DFT results

- TaSe₂ (tantalum selenide) (P6̄m2), carbon atom occupying a selenium lattice site (C(Se)) (site 1 of 4), sublattice concentration 1/32: HSE06+D3(BJ) (remark: doubtful: the cells may differ in a second way, such as a distortion that only some of them made, so their differences needn't come from the stated change) substitution energy E_sub 2.63 eV
- Y₂CdGe₂ (yttrium cadmium germanide) (P4/mbm), zinc atom occupying a cadmium lattice site (Zn(Cd)), sublattice concentration 1/6: SevenNet-l3i5 (machine-learned potential) substitution energy E_sub 0.16 eV
- Ge9Si7 (P3m1), As substituting for Ge (site 6 of 9), 1 in 27: optB88-vdW (remark: doubtful: it includes the strain energy of another functional's geometry) substitution energy E_sub 0.58 eV
- mitrofanovite Pt₃Te₄, selenium atom occupying a tellurium lattice site (Se(Te)) (site 2 of 2), sublattice concentration 1/16: SevenNet-0 (machine-learned potential) (remark: doubtful: it includes the strain energy of another functional's geometry) substitution energy E_sub 0.12 eV
- beta′-MoO3 (P21/c), Hf substituting for Mo (site 2 of 2), 1 in 8: LDA (remark: doubtful: it includes the strain energy of another functional's geometry) substitution energy E_sub 0.13 eV
- MgVO₃ (magnesium vanadium oxide) (Cmcm), nitrogen atom occupying an oxygen lattice site (N(O)) (2-fold site), sublattice concentration 1/24: mBEEF (remark: doubtful: it includes the strain energy of another functional's geometry) substitution energy E_sub 3.72 eV
- AlC₂GeTi₄ (P6̄m2), arsenic atom occupying a germanium lattice site (As(Ge)), sublattice concentration 1/4: LDA (remark: doubtful: it includes the strain energy of another functional's geometry) substitution energy E_sub -0.31 eV
- ordered Hf₀.₅Zr₀.₅S₁.₇₅Se₀.₂₅ (P3m1), phosphorus atom occupying a sulfur lattice site (P(S)) (site 1 of 7), sublattice concentration 1/28: r2SCAN-L (remark: doubtful: it includes the strain energy of another functional's geometry) substitution energy E_sub 2.67 eV
- ordered Hg₀.₂₅Zn₀.₇₅Se₀.₂₅Te₀.₇₅ (Amm2), aluminum atom occupying a zinc lattice site (Al(Zn)) (next to 1 Se and 3 Te), sublattice concentration 1/12: r2SCAN+D3(BJ)-ATM substitution energy E_sub 0.84 eV
- YTaN₂ (yttrium tantalum nitride) (P6₃/mmc), gadolinium atom occupying an yttrium lattice site (Gd(Y)), sublattice concentration 1/8: HSE06 (remark: doubtful: it includes the strain energy of another functional's geometry) substitution energy E_sub 0.60 eV
- AgIn intermetallic (P6/mmm), lithium atom occupying a silver lattice site (Li(Ag)), sublattice concentration 1/18: SG4 (remark: doubtful: it includes the strain energy of another functional's geometry) substitution energy E_sub -0.50 eV
- ordered ZnSn₀.₅Si₀.₅P₂ (I4̄), lead atom occupying a silicon lattice site (Pb(Si)), sublattice concentration 1/5: HSE06 (remark: doubtful: it includes the strain energy of another functional's geometry) substitution energy E_sub 1.50 eV
- Fe₅Pt₄Pd intermetallic (P2/m), aluminum atom occupying an iron lattice site (Al(Fe)) (next to 4 Fe, 2 Pd and 6 Pt), sublattice concentration 1/20: HSE06 (remark: doubtful: the cell isn't fully relaxed) substitution energy E_sub -1.43 eV
- BaSrPt intermetallic (F4̄3m), gold atom occupying a platinum lattice site (Au(Pt)), sublattice concentration 1/8: r²SCAN (remark: doubtful) substitution energy E_sub 0.52 eV
- HfRuRhIn intermetallic (F4̄3m), aluminum atom occupying an indium lattice site (Al(In)), sublattice concentration 1/8: r²SCAN substitution energy E_sub -1.05 eV
- V₆MoRu intermetallic (P4/mmm), titanium atom occupying a vanadium lattice site (Ti(V)) (site 1 of 3), sublattice concentration 1/24: HSE06 substitution energy E_sub 0.64 eV
- ClHSc (R3̄m), lutetium atom occupying a scandium lattice site (Lu(Sc)), sublattice concentration 1/8: rev-vdW-DF2 (remark: doubtful: it includes the strain energy of another functional's geometry) substitution energy E_sub 0.09 eV
- BaNb4O6 (Cmmm), Cl substituting for O (4-fold site), 1 in 18: PBEsol substitution energy E_sub 5.57 eV
- sillimanite (Al₂O₅Si), copper atom occupying an aluminum lattice site (Cu(Al)) (6-fold site), sublattice concentration 1/8: PBEsol substitution energy E_sub 7.55 eV
- O₂SbSc₂ (I4/mmm), bismuth atom occupying an antimony lattice site (Bi(Sb)), sublattice concentration 1/5: r²SCAN substitution energy E_sub 0.16 eV
- BRh₆Sn₄ (P6₃/mmc), phosphorus atom occupying a boron lattice site (P(B)), sublattice concentration 1/4: PBEsol substitution energy E_sub 0.34 eV
- Y₂AuZn₅ intermetallic (P2₁/m), aluminum atom occupying a zinc lattice site (Al(Zn)) (6-fold site), sublattice concentration 1/20: MACE-MPA-0 (machine-learned potential) substitution energy E_sub -0.11 eV
- Sr₃Au₉Ag₂ intermetallic (C2/m), zinc atom occupying a gold lattice site (Zn(Au)) (8-fold site), sublattice concentration 1/18: WC (remark: doubtful: it includes the strain energy of another functional's geometry) substitution energy E_sub -0.24 eV
- Cd3SeTe2 (P-4m2), S substituting for Te (site 2 of 3), 1 in 8: r²SCAN substitution energy E_sub -0.41 eV